Calculated properties

When potassium chromate(V) (I$\bar{4}$2m) is calculated with LDA+U, the theoretical VBM–CBM gap is 1.58 eV.
In experiments on unstrained S (Fddd), the band gap is 2.65 eV (298 K). When rhombohedral S (R-3) (+2.25% biaxial strain in the (0001) plane) is calculated with DFT (LDA), the theoretical VBM–CBM gap is 1.57 eV.
When MoAgCl6 (R-3) (-1% uniaxial strain along [1-100]) is calculated with PBEsol+DMFT, the theoretical VBM–CBM gap is 0.00 eV.
When B$_2$AsBi (R3m) is calculated with hybrid DFT (HSE06), the theoretical VBM–CBM gap is 0.74 eV.
We ran HSEsol+SOC on Pt$_5$PbP (P4/mmm) ((110) biaxial strain, ε = -1.2%) and found that its theoretical VBM–CBM gap is 0.00 eV.
We ran PBEsol+DMFT on CrN (I4/mmm) (-2% biaxial strain in the (110) plane) and found that its theoretical VBM–CBM gap is 0.00 eV.
When Nb$_2$Sn$_3$S$_{10}$ (C2/m) (+3% shear, axes [010] and [100]) is calculated with HSE06+D3(BJ) (remark: doubtful: the cells may differ in a second way, such as a distortion that only some of them made, so their differences needn't come from the stated change), the theoretical VBM–CBM gap is 0.78 eV.
When Ta$_3$NbO$_6$ (P$\bar{1}$) (-2.4% [100] uniaxial strain) is calculated with hybrid DFT (HSE06), the theoretical VBM–CBM gap is 0.86 eV.